Calculated properties

the aqueous cleavage of the Si-N bond of Si(NH2)(OH)2-NHSiH3 (a cluster model of silicon nitride) by HF, 3 further explicit waters, etchant at 1 mol/L, associative path by ωB97M-V/SMD//B3LYP-D4 (remark: this method missed its lab check; probably overstates the barrier, as another protonated group would leave first; ωB97M-V's Si-N barriers are far below those from measured etch rates) => gas-phase electronic energy term in the Gibbs free energy barrier ΔG‡ at 25 °C 49.4 kJ/mol, implicit-solvent correction to the activation free energy at 25 °C 6.0 kJ/mol, ΔZPE term of the free-energy barrier ΔG‡ at 25 °C -0.2 kJ/mol, thermal enthalpy contribution to the Gibbs free energy of activation at 25 °C -4.4 kJ/mol, −TΔS‡ at 25 °C 10.6 kJ/mol
TiN(111) surface with a full O monolayer at bulk-continuation N sites, one in three O present as O-H, reaction pyridine → C5H4N* + H* (by C-H scission), 0.93 nm² slab cell, gas phase at 10 Pa by transition-state theory on r²SCAN+rVV10 (remark: this method missed its lab check on sticking probabilities; from a constrained structure, not a true saddle; with estimated vibrations) => Arrhenius parameter Ea for the rate constant from the adsorbed state at 250 °C 3.75 eV, log10 of the pre-exponential factor for the reaction from the adsorbed state in s⁻¹ at 250 °C 12.3, log10 of the surface reaction rate constant relative to the adsorbed state, k in s⁻¹, T = 250 °C -23.8, lg(k_rev/s⁻¹), T = 250 °C -4.7, decadic logarithm of the reaction probability per incident molecule at 250 °C -33.1
Au-Be compound Au2Be (I4/mmm), relaxed using the r2SCAN functional by GGA-PBEsol => average Fermi velocity 12.5 ×10⁵ m/s
Au adatom on a free-standing 1H-MoSe2 monolayer with a V_Se2 column vacancy (top and bottom Se of the same column missing) by rev-vdW-DF2 on r²SCAN+rVV10 geometries (remark: the same calculation in r2SCAN+rVV10 missed its lab check) => binding strength at the deepest site, measured from the isolated atom (positive if bound) 2.74 eV, ETS − E_free atom for penetration through the sheet -0.44 eV, lowest-energy-site energy with respect to an adatom on the pristine monolayer -1.80 eV, energy at the through-sheet saddle point with respect to an adatom on the defect-free sheet 0.50 eV
(0001)-oriented β-Si3N4 with surface concentrations of 6.0 × 10¹⁴ NH2/cm² and 6.0 × 10¹⁴ NH/cm², surface N atom (bonded to H and Si, and to Ti of the adsorbate; accepting an H bond from N; 0.1 Å above the adsorbate-free surface's top heavy atom) beside intact adsorbed TiI4, areal coverage of 0.67 per square nanometer by PBEsol ΔSCF on r²SCAN+rVV10 geometries (remark: its lab check passed, but had no case like this; a bond of the surface opens) => EB(N 1s) (adsorbate-free surface E_vac = 0, calibrated to one experimental line) 400.94 eV, ΔBE(N 1s) vs. the substrate peak 0.39 eV
cleavage of the Ge-H bond in GeH(GeH3)2-H (Ge cluster model) by aqueous HF2⁻, no further explicit waters, etchant at 1 mol/L, direct path with no adduct by PBE0-D3(BJ)/SMD//B3LYP-D4 (remark: this method missed its lab check; with so few waters the separated reactants lie too high, so the etchant seems too reactive) => Gibbs free energy of the reactant complex relative to the separated reactants at 25 °C 26.1 kJ/mol, ΔG‡ vs. separated reactants (Ge–F formation, Ge–H cleavage, H transfer, 25 °C) 124.6 kJ/mol, G(product complex) − G(separated reactants) at 25 °C 37.4 kJ/mol
the aqueous cleavage of the Si-O bond of Si(CH3)2(OH)-OH (a cluster model of a low-k organosilicate) by HF with H3O⁺, 3 further explicit waters, etchant at 1 mol/L, its parts already together, direct path with no adduct by ωB97M-V/SMD//B3LYP-D4 (remark: this method missed its lab check) => Gibbs free energy of the reactant complex relative to the separated reactants at 25 °C 11.6 kJ/mol, Gibbs free energy of the transition state (Si–F formation, Si–O cleavage, 3 H transfers) relative to the separated reactants at 25 °C 56.8 kJ/mol, G(product complex) − G(separated reactants) at 25 °C -15.2 kJ/mol
amorphous Al2O3 surface bearing 7.2 OH groups per nm², reaction OH* + nPrCOOH → C4H7O2* + H2O (nPrCOOH = butanoic acid), 1.11 nm² supercell by HSE06-D3(BJ)//r²SCAN+rVV10 (remark: r2SCAN+rVV10 missed its lab check on barriers; one patch of a glass that a learned potential made; the slab has a lower form) => reaction barrier from the adsorbed state 0.52 eV, ETS − E(separated reactants) -0.98 eV
monoclinic HfO2 (P21/c), C on O's site next to S on O's site, charge +4, at a 3-fold site of O, C1 symmetry, local vibrational mode: the 3rd highest of 3 by PBEsol at r²SCAN's lattice (remark: its lab check passed, but had no case like this; may lie within the host's longitudinal optical band) => harm. freq. 827 cm^-1
gaseous Cu(nacnac)(CO)⁺, doublet, cation of: carbonyl(N,N'-dimethyl-2,4-pentanediiminato)copper by ωB97X-D3(BJ) => r(Cu-N) (center to ligand) 1.991 Å, r(Cu-C) (center to ligand) 1.862 Å, θ(C–Cu–N) 131 degrees, N-Cu-N bond angle 99 degrees
neutral Na atom interacting with a neutral Nb atom in vacuum, lowest state found, head-on (180° c.m. scattering), c.m. energies by scalar-relativistic ωB97M-V (remark: not checked against measurements) => r_min at 1000 eV 0.4866 Å, r_min at 3000 eV 0.3177 Å
amorphous In-Ga-Zn oxide (In:Ga:Zn = 1:3:2), O atom (bonded to 2 Ga and 1 Zn at 1.83 to 1.98 Å), defect-free, quenched sample 2 by LAK on r²SCAN geometries (remark: such values missed their lab check; a learned potential made the glass) => oxygen-17 quadrupolar coupling C_Q 3.60 MHz